Computed values

Mg-doped GaP (2×10¹⁶ cm⁻³) under +0.6% strain by effective-mass theory with HSE06 parameters -> RMS radius 2.55 nm
silicon containing 4×10¹³ aluminum atoms/cm³ and strained by +0.6% by effective-mass theory with HSE06 parameters -> RMS radius 2.64 nm